Simulation summary

Formula & Space group & experimental value & Functional & Remark & Result \\
\hline
tetragonal RuCuAl₄ & P4/mmm & - & PET-OMat-S (machine-learned potential) & - & Voigt–Reuss–Hill shear modulus 50.64 GPa; Young's modulus (Voigt–Reuss–Hill average) 130.7 GPa; single-crystal elastic constant C11 191.1 GPa; single-crystal elastic constant C12 32.65 GPa; single-crystal elastic constant C13 63.27 GPa; single-crystal elastic constant C33 255.4 GPa \\
monoclinic Ta₂Nb₂AsP₃ & C2 & - & PET-MAD-S 1.6 (machine-learned potential) & - & Voigt–Reuss–Hill shear modulus 99.36 GPa; Young's modulus (Voigt–Reuss–Hill average) 248.9 GPa \\
cubic Zn₄WO₇ & F4̄3m & - & LDA & - & Voigt–Reuss–Hill shear modulus 36.46 GPa; Young's modulus (Voigt–Reuss–Hill average) 102.2 GPa; single-crystal elastic constant C11 197.8 GPa; single-crystal elastic constant C12 159.7 GPa; single-crystal elastic constant C44 56.20 GPa \\
hexagonal ZrVN₂ & P6̄m2 & - & PET-OMat-S (machine-learned potential) & - & Voigt–Reuss–Hill shear modulus 113.9 GPa; Young's modulus (Voigt–Reuss–Hill average) 296.6 GPa; single-crystal elastic constant C11 426.8 GPa; single-crystal elastic constant C12 139.6 GPa; single-crystal elastic constant C13 154.1 GPa; single-crystal elastic constant C33 514.4 GPa \\
trigonal zinc silicon nitride & P3m1 & - & PET-OMAD-S (machine-learned potential) & - & Voigt–Reuss–Hill shear modulus 93.93 GPa; Young's modulus (Voigt–Reuss–Hill average) 240.4 GPa; single-crystal elastic constant C11 320.8 GPa; single-crystal elastic constant C12 124.4 GPa; single-crystal elastic constant C13 90.27 GPa; single-crystal elastic constant C33 386.7 GPa \\
WTiSiGe & Pmm2 & - & PET-MAD-S 1.6 (machine-learned potential) & - & Voigt–Reuss–Hill shear modulus 64.55 GPa; Young's modulus (Voigt–Reuss–Hill average) 169.1 GPa; Hill-averaged Poisson ratio 0.309; longitudinal sound velocity vl (polycrystalline) 5.064 km s⁻¹; transverse acoustic velocity vT in polycrystalline form 2.660 km s⁻¹; θD from elastic constants 358.1 K \\
pyrochlore AgTaO3 & Fd-3m & - & GGA-PBE & - & Voigt–Reuss–Hill shear modulus 59.13 GPa; Young's modulus (Voigt–Reuss–Hill average) 153.6 GPa; single-crystal elastic constant C11 190.4 GPa; single-crystal elastic constant C12 95.84 GPa; single-crystal elastic constant C44 68.65 GPa \\
triclinic CuFeV₄O₁₂ & P1̄ & - & LDA & - & Voigt–Reuss–Hill shear modulus 27.12 GPa; Young's modulus (Voigt–Reuss–Hill average) 66.41 GPa; highest spin magnetic moment among all atomic sites 3.386 μB; Hill-averaged Poisson ratio 0.224; longitudinal sound velocity vl (polycrystalline) 4.374 km s⁻¹; transverse acoustic velocity vT in polycrystalline form 2.608 km s⁻¹ \\
trigonal CdHg₂SeTe₂ & P3m1 & - & GGA-PBE & - & Voigt–Reuss–Hill shear modulus 13.13 GPa; Young's modulus (Voigt–Reuss–Hill average) 35.21 GPa; single-crystal elastic constant C11 58.63 GPa; single-crystal elastic constant C12 28.60 GPa; single-crystal elastic constant C13 23.85 GPa; single-crystal elastic constant C33 62.46 GPa \\
rhombohedral ZrSiC₂ & R3m & - & SevenNet-l3i5 (machine-learned potential) & doubtful: the cell is unstable against strain in DFT & Voigt–Reuss–Hill shear modulus 50.92 GPa; Young's modulus (Voigt–Reuss–Hill average) 137.3 GPa; single-crystal elastic constant C11 259.9 GPa; single-crystal elastic constant C12 109.2 GPa; single-crystal elastic constant C13 87.53 GPa; single-crystal elastic constant C33 268.8 GPa \\
trigonal Ga₃AsSb₂ & P3m1 & - & PET-OMAD-S (machine-learned potential) & - & Voigt–Reuss–Hill shear modulus 29.37 GPa; Young's modulus (Voigt–Reuss–Hill average) 74.16 GPa; single-crystal elastic constant C11 93.50 GPa; single-crystal elastic constant C12 37.22 GPa; single-crystal elastic constant C13 22.90 GPa; single-crystal elastic constant C33 115.9 GPa \\
orthorhombic Al₅P₄As & Imm2 & - & SevenNet-l3i5 (machine-learned potential) & - & Voigt–Reuss–Hill shear modulus 39.52 GPa; Young's modulus (Voigt–Reuss–Hill average) 102.4 GPa; Hill-averaged Poisson ratio 0.295; theoretical Vickers hardness (Hv, empirical model) 5.967 GPa; longitudinal sound velocity vl (polycrystalline) 7.226 km s⁻¹; transverse acoustic velocity vT in polycrystalline form 3.895 km s⁻¹ \\
orthorhombic Sr₂CaF₆ & Immm & - & SevenNet-l3i5 (machine-learned potential) & - & Voigt–Reuss–Hill shear modulus 31.95 GPa; Young's modulus (Voigt–Reuss–Hill average) 83.81 GPa \\
tetragonal NaMgBi & P4/nmm & - & GGA-PBEsol & - & Voigt–Reuss–Hill shear modulus 14.04 GPa; Young's modulus (Voigt–Reuss–Hill average) 35.68 GPa; single-crystal elastic constant C11 59.94 GPa; single-crystal elastic constant C12 6.63 GPa; single-crystal elastic constant C13 13.59 GPa \\
trigonal lithium thioindate & P3m1 & - & MACE-MPA-0 (machine-learned potential) & - & Voigt–Reuss–Hill shear modulus 14.98 GPa; Young's modulus (Voigt–Reuss–Hill average) 39.23 GPa; single-crystal elastic constant C11 63.14 GPa; single-crystal elastic constant C12 33.84 GPa; single-crystal elastic constant C13 16.00 GPa; single-crystal elastic constant C33 55.17 GPa \\
rhombohedral Cd₇Se₂Te₅ & R3m & - & PET-OMat-S (machine-learned potential) & - & Voigt–Reuss–Hill shear modulus 13.82 GPa; Young's modulus (Voigt–Reuss–Hill average) 36.82 GPa; single-crystal elastic constant C11 58.63 GPa; single-crystal elastic constant C12 26.96 GPa; single-crystal elastic constant C13 23.56 GPa; single-crystal elastic constant C33 63.85 GPa \\
tetragonal Sr₂ScNbO₆ & P4/mmm & - & MACE-MPA-0 (machine-learned potential) & - & Voigt–Reuss–Hill shear modulus 84.19 GPa; Young's modulus (Voigt–Reuss–Hill average) 212.1 GPa; single-crystal elastic constant C11 305.9 GPa; single-crystal elastic constant C12 74.45 GPa; single-crystal elastic constant C13 74.51 GPa; single-crystal elastic constant C33 268.0 GPa \\
monoclinic Cd₅Zn₃Te₈ & Cm & - & PET-OMAD-S (machine-learned potential) & - & Voigt–Reuss–Hill shear modulus 16.89 GPa; Young's modulus (Voigt–Reuss–Hill average) 44.79 GPa; Hill-averaged Poisson ratio 0.326; longitudinal sound velocity vl (polycrystalline) 3.355 km s⁻¹; transverse acoustic velocity vT in polycrystalline form 1.705 km s⁻¹; θD from elastic constants 179.6 K \\
tetragonal Ga₃SbAs₂ & I4̄m2 & - & LDA & - & Voigt–Reuss–Hill shear modulus 40.12 GPa; Young's modulus (Voigt–Reuss–Hill average) 99.82 GPa; single-crystal elastic constant C11 126.0 GPa; single-crystal elastic constant C12 24.27 GPa; single-crystal elastic constant C13 45.64 GPa; single-crystal elastic constant C33 101.9 GPa \\
gold & - & shear modulus 28 GPa (fcc, 293 K), Young's modulus 79 GPa (fcc), C11 186 GPa (fcc, single crystal, 298 K), C12 163.1 GPa (fcc, 298 K), C44 42 GPa (fcc), Poisson's ratio 0.42 (hard drawn) & EAM (force field) & - & Voigt–Reuss–Hill shear modulus 27.59 GPa; Young's modulus (Voigt–Reuss–Hill average) 78.45 GPa; single-crystal elastic constant C11 186.7 GPa; single-crystal elastic constant C12 157.7 GPa; single-crystal elastic constant C44 42.29 GPa; Hill-averaged Poisson ratio 0.422 \\
wurtzite aluminum arsenide & - & AlAs (F-43m): shear modulus 42.4 GPa, Young's modulus 116 GPa & GFN1-xTB (tight binding) & - & Voigt–Reuss–Hill shear modulus 27.42 GPa; Young's modulus (Voigt–Reuss–Hill average) 72.38 GPa; E − E(P63/mmc) 40.80 meV per atom \\
tetragonal SrZrPd₄Si₄ & P4mm & - & MACE-MPA-0 (machine-learned potential) & - & Voigt–Reuss–Hill shear modulus 32.26 GPa; Young's modulus (Voigt–Reuss–Hill average) 88.58 GPa; single-crystal elastic constant C11 166.9 GPa; single-crystal elastic constant C12 73.70 GPa; single-crystal elastic constant C13 102.7 GPa; single-crystal elastic constant C33 153.0 GPa \\
cubic LiAg₇ & Fm3̄m & - & PET-OMAD-S (machine-learned potential) & - & Voigt–Reuss–Hill shear modulus 36.45 GPa; Young's modulus (Voigt–Reuss–Hill average) 97.61 GPa; single-crystal elastic constant C11 129.4 GPa; single-crystal elastic constant C12 86.74 GPa; single-crystal elastic constant C44 52.22 GPa; Hill-averaged Poisson ratio 0.339 \\
SrAl2HfO6 & P4/mmm & - & MACE-MPA-0 (machine-learned potential) & - & Voigt–Reuss–Hill shear modulus 107.4 GPa; Young's modulus (Voigt–Reuss–Hill average) 269.6 GPa; single-crystal elastic constant C11 298.9 GPa; single-crystal elastic constant C12 146.0 GPa; single-crystal elastic constant C13 104.0 GPa; single-crystal elastic constant C33 350.0 GPa \\